Simulation summary

At the r²SCAN level, Mg₂NiB₂ (P4/mbm, no. 127) shows a mean atomic volume of 11.2 A^3/atom.